Calculated properties

Calculations on a short-circuited TiN(111)/AlN(0001)/TiN(111) capacitor with a wurtzite film and Ti-terminated electrodes (8 cation planes thick, rock-salt TiN strained to fit the film, abrupt single-domain model, with 1/3 N removed for each outermost cation at its top interface, polarized away from the top interface, at the interface that the polarization points away from) with r²SCAN+rVV10 (remark: not checked against measurements) yield an interfacial N–Ti contact density (N in the film, Ti in the electrode) of 24.0 per nm², a minimum d(N–Ti) across the interface (film N, electrode Ti) of 2.29 Å, a mean separation of film N and electrode Ti atoms in contact across the interface of 2.30 Å, an interfacial Al–Ti contact density (Al in the film, Ti in the electrode) of 36.0 per nm², a minimum d(Al–Ti) across the interface (film Al, electrode Ti) of 2.75 Å and a mean separation of film Al and electrode Ti atoms in contact across the interface of 2.77 Å.